* tetragonal (P42/nmc) HfO2:La with La at a cation-site fraction of 6.25% and compensating V_O at an O-site fraction of 1.56%, clamped to the polar phase's (001) plane at 0% biaxial strain, in its own lowest orientation, one quasi-random Hf30La2O63 cell: r2SCAN+rVV10 (remark: not checked against measurements; the tetragonal cell is distorted, and is tetragonal only on average) shortest edge length of the pseudo-cubic unit cell 5.043 Å, intermediate pseudocubic lattice parameter 5.132 Å, longest pseudocubic axis 5.263 Å
* non-crystalline In-Ga oxide of metal composition In:Ga = 1:5, Ga atom (bonded to 5 O at 1.90 to 2.02 Å), defect-free, quenched sample 5: r²SCAN (remark: such values missed their lab check; a learned potential made the glass) C_Q (e²qQ/h) of ⁷¹Ga 14.4 MHz, electric field gradient asymmetry parameter 0.20
* β-silicon nitride [P63/m, No. 176], (Al_Si–Si_N) defect complex, on the N site with 3 Si neighbours at a mean 1.74 Å, net spin 0 μB at charge 0 and 1 μB at charge -1, in a metastable form at charge 0: HSE06 + one-dimensional multiphonon theory (remark: one charge is never the lowest (negative U); the pair isn't bound at some charges; such values missed their lab check badly, and real capture can be far faster) electron capture cross section by direct multiphonon emission at 300 K for the defect in charge state 0 1.1e-18 cm², electron capture cross section by direct multiphonon emission at 150 K for the defect in charge state 0 5.9e-19 cm², electron capture cross section by direct multiphonon emission at 450 K for the defect in charge state 0 2.4e-18 cm², nonradiative electron capture coefficient at 300 K, direct multiphonon emission, for a center initially in charge state 0 1.5e-11 cm³/s, activation energy of the electron capture cross-section near 300 K, charge state 0 0.04 eV
* non-crystalline In-Ga oxide of metal composition In:Ga = 2:1, O atom (bonded to 4 In; 3.70 Å from the defect) at interstitial H (charge +1; as a hydroxyl; nearest metals Ga at 2.2 Å, Ga at 2.5 Å, In at 2.7 Å, In at 2.8 Å and Ga at 2.8 Å): HSE06 on r2SCAN geometries (remark: such values missed their lab check; a learned potential made the glass) electric quadrupole coupling constant C_Q of the O-17 nucleus 2.20 MHz
* amorphous GeSe2, one Kr atom, at one cell's lowest site, centred 1.89 Å from the nearest atom of the undisturbed glass, closest contact Kr to Se 3.53 Å: PBE0-D3(BJ) on r2SCAN+rVV10 geometries (remark: not checked against measurements; a learned potential made the glass; counted from a lower form of the glass) solution energy E_sol (gas-phase reference, negative = bound) -0.22 eV
* wurtzite GaN [P63mc], Ca on Ga's site next to Mg on Ga's site, charge -1, spin 1/2, about Cs symmetry, nucleus: Ca with 4 N at 2.21 to 2.26 Å, part of the defect, 2.23 Å from the atom with the most spin: DD-PBE0 on HSE06 geometries ⁴³Ca quadrupolar coupling constant C_Q -2.94 MHz, net spin within the atom's Voronoi cell 0.046 electrons
* In-Ga-Zn oxide (amorphous, 2:3:1 metal atomic ratio), Ga atom (bonded to 4 O at 1.81 to 1.91 Å), defect-free, quenched sample 3: r²SCAN (remark: such values missed their lab check; a learned potential made the glass) C_Q (e²qQ/h) of ⁷¹Ga 9.0 MHz, electric field gradient asymmetry parameter 0.40
* wurtzite AlN [P63mc], Os on Al's site, net spin 3 μB at charge -2 and 2 μB at charge -3: DD-r2SCAN (2-/3-) triple acceptor level above the valence band 5.87 eV, (2-/3-) triple acceptor level below the conduction band 0.77 eV
* non-crystalline Ga-Zn oxide of metal composition Ga:Zn = 1:5, O atom (bonded to 4 Zn; 3.80 Å from the defect) at interstitial H (charge +1; as a hydroxyl; nearest metals Zn at 2.4 Å, Zn at 2.4 Å, Zn at 2.5 Å, Zn at 2.6 Å and Zn at 2.8 Å): r²SCAN (remark: such values missed their lab check; a learned potential made the glass; includes a lasting rearrangement of the glass) electric quadrupole coupling constant C_Q of the O-17 nucleus 2.04 MHz, electric field gradient asymmetry parameter 0.42
* monoclinic zirconium dioxide, Au_Zr center, net spin 0 μB at charge +1 and 1 μB at charge 0: HSE06 (remark: one charge is never the lowest (negative U); the host also self-traps holes; such energies were too low in their lab check) vertical photoionization energy for hole emission from charge state +1 4.34 eV
* cubic ruthenium aluminide [Pm-3m, No. 221], interstitial-interstitial C–H complex, CsCl type structure, 108-site supercell, 3.72 Å apart, sharing no host neighbours, C beside 2 Al and 4 Ru, H beside 2 Ru and 2 Al: RPBE on rescaled r2SCAN geometries (remark: not checked against measurements) binding energy E_b (positive values indicate an attractive interaction) 0.010 eV
* beta-gallium(III) oxide [C2/m, No. 12], (In_Ga–Zr_Ga) defect complex, charge +1, on the Ga site with 6 O at 1.94 to 2.07 Å, atom: In with 6 O at 2.06 to 2.23 Å, part of the defect: PBEsol ΔSCF on r2SCAN geometries (remark: such values missed their lab check, which had only other elements) In 3d BE shift referenced to the indium-on-gallium defect with charge 0 0.39 eV
* tetragonal diplatinum silicide [I4/mmm, No. 139], freestanding 1.22 nm thick membrane with (112) surface orientation, made, 6 atomic layers, 300 K, current along [11-1]: RPBE on rescaled r2SCAN geometries (remark: not checked against measurements) width-normalised Sharvin conductance G_Sh/W 8.09 G₀/nm, ballistic electrical conductance divided by cross-section area 0.507 ×10¹⁵ S/m², ballistic conductance per area normalized to the bulk value 0.646, electrical conductivity normalized to the bulk value for the same constant relaxation time 0.534
* a-HfO2 on a-In2O3, O atom (bonded to 1 H at 1.00 Å, 1 Hf at 2.22 Å and 2 In at 2.31 to 2.35 Å; bonded to the added H; 0.7 Å into the amorphous In2O3 from the interface) at interstitial H (charge +1; 1.0 Å into the amorphous In2O3 from the interface) in a stack: r2SCAN ΔSCF on HSE06 geometries (remark: atoms' shifts narrowly missed their lab check; one small model of the interface) O 1s BE shift vs. the same atom without the defect 1.79 eV
* hydroxylated bixbyite Y2O3(111), with 3.1 bridging OH per nm², after adsorbing 3.1 HCl per nm², removal of one surface atom as H2O(g), 1.94 nm² cell: r2SCAN+rVV10 (remark: not checked against measurements; a rebuilt layer, which a real surface needn't reach; an upper bound) ΔE_rem (minimum over sites found, any ligands supplied by the surface) 0.97 eV
* non-crystalline In-Zn oxide of metal composition In:Zn = 1:2, Zn atom (bonded to 5 O; to 4 O without the defect; 3.86 Å from the defect) at an O vacancy holding two H (charge 0; as two H on metals; the missing O was bonded to 2 In and 1 Zn; nearest metals Zn at 1.8 Å, In at 1.9 Å, In at 2.4 Å, In at 3.1 Å and Zn at 3.6 Å): r²SCAN (remark: not checked against measurements; a learned potential made the glass; with the core hole its sign may differ) initial-state ΔBE(Zn 1s) vs. the Zn mean in the defect-free film -0.31 eV, Zn 1s binding energy shift in the initial-state approximation, relative to the same atom without the defect -0.41 eV
* hydroxylated (101) face of α-cristobalite (SiO2) bearing 4.9 Q³ silanols per nm², etch step (*O)3Si(NH2) + HCl(g) → (*O)2SiCl(NH2) + *OH (HCl breaking the Si-O back bond), 1.63 nm² cell: HSE06-D3(BJ)//r2SCAN+rVV10 with a ωB97M-V cluster correction (remark: r2SCAN+rVV10 missed its lab check on barriers; a higher saddle may lie on the way; a proton is already shared or passed in the adsorbed state) reaction barrier measured from the adsorbed initial state 1.87 eV, E_a,overall (largest value of later-state energy minus earlier-state energy) 1.87 eV
* amorphous In-Ga-Zn oxide (In:Ga:Zn = 3:1:1), In atom (bonded to 4 O at 1.99 to 2.10 Å), defect-free, quenched sample 6: r²SCAN (remark: such values missed their lab check, which had only other elements; a learned potential made the glass) ¹¹⁵In quadrupolar coupling constant C_Q -276 MHz, electric field gradient asymmetry parameter 0.60
* isolated Ru adatom on Cu(111) covered with 0.25 ML of Cl: transition-state theory on PBEsol (remark: not checked against measurements; the search for paths was incomplete; a lower route may have been missed; a lower site may have been missed; the adatom is metastable, as it's lower once it enters or rearranges the surface; the added element's arrangement is assumed; the prefactor is assumed, and may be tenfold off) rate constant k_hop(25 °C) per path, easiest direction 390000 s⁻¹, rate constant k_hop(100 °C) per path, easiest direction 1.4e+07 s⁻¹, rate constant k_hop(250 °C) per path, easiest direction 8.6e+08 s⁻¹, rate constant k_hop(400 °C) per path, easiest direction 9.1e+09 s⁻¹
* Ni at the Ir/β-Si3N4 coincidence phase boundary, (111) plane of Ir against (0001) plane of β-Si3N4, one solute atom per 1.60 nm², matched at 25:3 surface cells, rotated by 30°, Si3N4 strained by 3.2% and 3.2%: r²SCAN (remark: not checked against measurements; an idealized interface, with no sites tried inside the Si3N4) ΔE_seg for the most stable segregation site, bulk Ir substitutional reference (negative = attractive) -0.53 eV
* S interfacial diffusion along the coincidence boundary between Ir(111) and 3C-SiC(111) terminated by Si, matched at 4:3 surface cells, rotated by 30°, SiC strained by 1.9% and 1.9%: PBEsol (remark: the same calculation in r2SCAN missed its lab check; an idealized interface) activation energy Q for diffusion parallel to [-101], incl. any defect formation 3.08 eV, activation energy Q for diffusion parallel to [1-21], incl. any defect formation 3.08 eV, change in diffusion activation energy from bulk to boundary (direction of lowest activation energy) 0.06 eV, lowest grain-boundary diffusion activation energy relative to bulk, including the segregation energy -0.96 eV
* the aqueous conversion of [AsO(C2H3O2)2(OH)2]⁻ (trigonal bipyramidal, singlet, ligand bound by 2 carboxyl O) to [AsO2(C2H3O2)2]⁻ (tetrahedral, singlet, ligand bound by 2 carboxyl O), balanced by liquid water; ligand, in any protonation state: acetate: ωB97M-V/SMD//B3LYP-D4 with no outer waters (remark: not checked against measurements) change in standard Gibbs free energy at 25 °C 10.2 kJ mol⁻¹
* c-SrTiO3:H (Pm-3m) with H_O on 2.08% of O sites, 1.0×10²¹ cm⁻³, periodic array of neutral dopants, at the undoped r2SCAN lattice, no spin-orbit coupling: TASK on r2SCAN geometries (remark: not checked against measurements) computed band gap of the pristine host 2.707 eV
* ordered Hf0.5Zr0.5O2 [Pc, No. 7], (Sr_Hf–Sr_Hf) defect complex, polar orthorhombic phase, Hf and Zr in alternate (001) planes, charge -1, spin 1/2, about C1 symmetry, nucleus: Zr with 7 O at 2.03 to 2.38 Å, 2.11 Å from the atom with the most spin: PBEsol on HSE06 geometries (remark: this charge is never the stable one; the isotropic part is numerically unsure by about 3 MHz; the isotropic part lacks core polarization) ⁹¹Zr isotropic hyperfine coupling constant 10.3 MHz
* h-BN [P63/mmc], B on N's site next to N on B's site, at the measured lattice, charge 0, atom: B with 2 N at 1.41 to 1.45 Å and 1 B at 1.67 Å, 1.6 Å from the defect: PBEsol ΔSCF on r2SCAN geometries (remark: such values missed their lab check, which had only other elements) B 1s core-level shift relative to the perfect crystal -1.27 eV
* the reaction SiF4* → SiF3* + F* on Si-terminated tetragonal WSi2(112) precovered with 9.6 F per nm², 1.24 nm² cell: rev-vdW-DF2 (remark: the surface itself rearranges; may include a further rebuilding of the surface) r(F···Si) of the scissile bond in the transition structure 1.98 Å, imaginary frequency of the transition state (magnitude, rigid slab) 108 cm⁻¹, q_Bader(ads) at the TS -0.53 e, ZPE difference between transition state and initial state -0.03 eV
* amorphous HfO2 with a surface OH density of 6.7 nm⁻², band of the symmetric C-H stretch of CH3 bonded to Si (3 modes per cell) at the reacting site after the step O-H* + SiMe3(NMe2) → O-SiMe3* + HNMe2, 1.2 nm² cell: rev-vdW-DF2 (remark: such values missed their lab check in r2SCAN+rVV10; one small patch, and a learned potential made the glass; the product may have lower forms) harmonic freq. (intensity-weighted avg.) 2921 cm⁻¹
* loss of one I atom from adsorbed CH3CH2I to the Ru(0001) surface, leaving C2H5* and I*, at a PF3 precoverage of 2.9 per nm², 1.02 nm² cell: rev-vdW-DF2 (remark: not checked against measurements) reaction energy for separately adsorbed reactants and products -1.55 eV
* cubic vanadium mononitride [Fm-3m, No. 225], in shear on (111) along [11-2], other stresses relaxed: r²SCAN (remark: in r2SCAN the structure is unstable, or nearly so, even before it's strained) length of the most stretched V–N bond at 59.5% shear strain 2.560 Å
* reaction (CH3)2NNH2* → N(CH3)2* + NH2* on Ir(111) precovered with 1.9 (MeCp) per nm², 1.61 nm² cell: RPBE//rev-vdW-DF2 (remark: any barrier to entering the layer is left out) saddle-point energy with respect to the gaseous reactant 0.62 eV
* periclase (magnesia), (N_O–N_O) defect complex, charge -1, spin 1/2, about D2h symmetry, nucleus: N with 6 Mg at 2.09 to 2.12 Å, part of the defect and with the most spin, mean of 2 alike: HSE06 ¹⁴N principal hyperfine coupling constant (smallest in magnitude) -5.12 MHz, intermediate-magnitude principal value of the ¹⁴N hyperfine tensor -5.34 MHz, principal ¹⁴N hyperfine coupling constant of largest magnitude 59.4 MHz, core spin-polarisation contribution to the ¹⁴N Fermi contact term -21.5 MHz
* Si3Ge (P-4m2) with Cd on 2.08% of the Si sites (7.5×10²⁰ cm⁻³), ordered alloy, periodic array of neutral dopants, site beside 2 Si and 2 Ge, at the undoped r2SCAN lattice, site symmetry mm2: r²SCAN (remark: not checked against measurements; another form is close in energy, and other methods may prefer it) average bond length around Cd 2.539 Å, minimum nearest-neighbor bond length d_min of Cd 2.504 Å, d_max(Cd–NN) 2.574 Å, displacement of the Cd atom from its ideal lattice site 0.07 Å, avg. NN bond length of the replaced host atom (undoped) 2.379 Å, average linear lattice strain if the cell were allowed to relax 0.249 %